Computed values

When InAl$_{2}$As$_{3}$ (space group #8) (Cm order) is calculated with hybrid DFT (HSE06), the mass per unit volume is 4.436 g/cm^3, the ⟨d$_{NN}$⟩ is 2.478 Å, the unit cell dimension a is 7.117 Å, the b lattice parameter is 12.33 Å, the c-axis length is 7.120 Å and the angle β between the conventional lattice vectors a and c is 109.4 °.

We ran HSE06+D3(BJ) on Sb$_{6}$S$_{4}$Se$_{2}$Te$_{3}$ (space group #8) and found that its calculated smallest direct gap is 0.558 eV.

We ran DFT (PBEsol) on CaPdPO$_{6}$ (space group #149) (-3.6% biaxial strain in the (0001) plane) (remark: doubtful: the average over energy may be far from the value at the Fermi level itself, and can even change the other way) and found that its mean density of states in a window of roughly ±0.2 eV centred on E$_{F}$ is 0.676 states/eV per atom.

We ran MACE-MPA-0 (machine-learned potential) on Mg$_{3}$Pd$_{4}$Hg$_{2}$ (space group #164) (remark: without LO-TO splitting) and found that its highest phonon wavenumber at q = 0 (without LO–TO splitting) is 244 cm^-1.

We ran DFT (r2SCAN) on In$_{3}$AlN$_{3}$Sb (space group #6) and found that its In-site bond distance averaged over the first neighbor shell is 2.145 Å.

When C11b Cr$_{2}$Al (space group #139) (+1% uniaxial strain along [001]) is calculated with DFT (r2SCAN), the average strain perpendicular to the loading direction is -0.250 %.

We ran HSE06+BSE on AlB$_{4}$N$_{5}$ (space group #119) (-0.5% biaxial strain in the (100) plane) and found that its binding energy of the first direct exciton is 0.376 eV and its n(589 nm) with excitonic effects is 2.147.

When BaLaAlO$_{4}$ (space group #74) is calculated with MS2, the calculated energy gap is 2.39 eV.

When Pb3O4 (space group P21/c) is calculated with DFT-LDA, the calculated energy gap is 1.78 eV. As measured, Pb3O4 (P42/mbc) has a band gap of 2.1 eV (diffuse reflectance spectroscopy).

When CaFeO$_{2}$ (space group #123) is calculated with TPSS, the mean density of states in a window of roughly ±0.2 eV centred on E$_{F}$ is 0.447 states/eV per atom, the mean carrier speed at the Fermi energy is 3.595 10⁵ m/s, the spin polarisation in the vicinity of the Fermi level is -63.80 % and the maximum local spin moment is 2.849 μ_B.

When Al4ZrGeS10 (space group Amm2, orthorhombic) is calculated with hybrid DFT (HSE06), the calculated smallest direct gap is 1.585 eV and the reciprocal of the direction-averaged inverse hole effective mass is 0.524 m_e.

We ran DFT (PBEsol) on Ti$_{2}$MoGe$_{6}$ (space group #21) (+0.5% biaxial strain in the (001) plane) and found that its mean density of states in a window of roughly ±0.2 eV centred on E$_{F}$ is 0.334 states/eV per atom, its strain energy is 0.786 meV/atom and its mean in-plane normal stress in the tension-positive convention is 1.601 GPa.